Crystal  Symmetry  Functional  Result
ordered Mg4In2.5Ga0.5  I-4  r²SCAN  average volume of magnesium atoms by Bader partitioning 8.8 Å3; average volume of indium atoms by Bader partitioning 43.4 Å3; average volume of gallium atoms by Bader partitioning 39.2 Å3
orthorhombic WF6  -  r2SCAN+rVV10  average volume of tungsten atoms by Bader partitioning 8.1 Å3; average volume of fluorine atoms by Bader partitioning 14.4 Å3
Ta13Nb3  Amm2  r²SCAN  average volume of tantalum atoms by Bader partitioning 18.3 Å3; average volume of niobium atoms by Bader partitioning 17.0 Å3
Rb  I4/mmm  r²SCAN  average volume of rubidium atoms by Bader partitioning 94.8 Å3
Sr3Co4Si4 (strontium cobalt silicide)  I-43m  r²SCAN  average volume of strontium atoms by Bader partitioning 17.5 Å3; average volume of cobalt atoms by Bader partitioning 15.2 Å3; average volume of silicon atoms by Bader partitioning 21.0 Å3
Y12Co6Ag  Im-3  r²SCAN  average volume of yttrium atoms by Bader partitioning 20.3 Å3; average volume of cobalt atoms by Bader partitioning 25.9 Å3; average volume of silver atoms by Bader partitioning 42.5 Å3
Cu4Au3Ge  P4/mmm  r²SCAN  average volume of copper atoms by Bader partitioning 11.2 Å3; average volume of gold atoms by Bader partitioning 18.5 Å3; average volume of germanium atoms by Bader partitioning 15.0 Å3
KCdFe2Br8 (potassium cadmium iron bromide)  C2/m  r2SCAN+U+rVV10  average volume of potassium atoms by Bader partitioning 23.3 Å3; average volume of cadmium atoms by Bader partitioning 17.0 Å3; average volume of iron atoms by Bader partitioning 13.4 Å3; average volume of bromine atoms by Bader partitioning 38.1 Å3
C21H16ClNO  P-1  r2SCAN+rVV10  average volume of carbon atoms by Bader partitioning 10.7 Å3; average volume of hydrogen atoms by Bader partitioning 6.3 Å3; average volume of oxygen atoms by Bader partitioning 16.2 Å3; average volume of nitrogen atoms by Bader partitioning 13.0 Å3; average volume of chlorine atoms by Bader partitioning 29.8 Å3
Sr3Ni2Zn4  C2/m  r²SCAN  average volume of strontium atoms by Bader partitioning 20.9 Å3; average volume of nickel atoms by Bader partitioning 22.9 Å3; average volume of zinc atoms by Bader partitioning 24.4 Å3
RhSnSbO6  P42nm  r²SCAN  average volume of rhodium atoms by Bader partitioning 11.9 Å3; average volume of tin atoms by Bader partitioning 9.8 Å3; average volume of antimony atoms by Bader partitioning 9.2 Å3; average volume of oxygen atoms by Bader partitioning 12.1 Å3
Cu2MoO4 (copper molybdenum oxide)  Fddd  r²SCAN  average volume of copper atoms by Bader partitioning 15.2 Å3; average volume of molybdenum atoms by Bader partitioning 11.3 Å3; average volume of oxygen atoms by Bader partitioning 15.3 Å3
CdIn6Cl8 (cadmium indium chloride)  R-3  r2SCAN+rVV10  average volume of cadmium atoms by Bader partitioning 15.3 Å3; average volume of indium atoms by Bader partitioning 31.6 Å3; average volume of chlorine atoms by Bader partitioning 29.3 Å3
La-Ag-Al compound La3Ag3Al8  Immm  r²SCAN  average volume of lanthanum atoms by Bader partitioning 23.0 Å3; average volume of silver atoms by Bader partitioning 23.8 Å3; average volume of aluminum atoms by Bader partitioning 19.3 Å3
C22H24N2O6S  P1  r2SCAN+rVV10  average volume of carbon atoms by Bader partitioning 9.8 Å3; average volume of hydrogen atoms by Bader partitioning 6.6 Å3; average volume of oxygen atoms by Bader partitioning 17.2 Å3; average volume of nitrogen atoms by Bader partitioning 9.1 Å3; average volume of sulfur atoms by Bader partitioning 5.5 Å3
C14H40N12O12Pt2  P-1  r2SCAN+rVV10  average volume of platinum atoms by Bader partitioning 22.4 Å3; average volume of carbon atoms by Bader partitioning 7.7 Å3; average volume of oxygen atoms by Bader partitioning 16.2 Å3; average volume of nitrogen atoms by Bader partitioning 9.1 Å3; average volume of hydrogen atoms by Bader partitioning 5.0 Å3